{"compound": "Sr3N2", "space_group": "P-3m1", "method": "r²SCAN", "remark": "without LO-TO splitting", "top zone-centre optical mode [cm⁻¹]": 391}